{"formula": "2D heterostructure MoO₃/TeO₂", "xc": "r2SCAN+rVV10", "remark": "unreliable, as it has next to no gap", "interlayer adhesion energy [meV/Å²]": 11.5, "vdW gap width [Å]": 2.64, "dipole-induced potential step at the interface [eV]": 1.02}
{"formula": "2D heterostructure ZrS₂/HfSeS", "xc": "r2SCAN+rVV10", "interlayer adhesion energy [meV/Å²]": 13.6, "vdW gap width [Å]": 3.30, "dipole-induced potential step at the interface [eV]": 0.0327}
{"formula": "PtSSe on MoTeSe", "xc": "r2SCAN+rVV10", "interlayer adhesion energy [meV/Å²]": 16.1, "vdW gap width [Å]": 3.50, "dipole-induced potential step at the interface [eV]": -0.0304}
{"formula": "2D heterostructure Mo₀.₇₅W₀.₂₅Se₂/WS₂", "xc": "r2SCAN+rVV10", "interlayer adhesion energy [meV/Å²]": 17.6, "vdW gap width [Å]": 3.51, "dipole-induced potential step at the interface [eV]": -0.0132}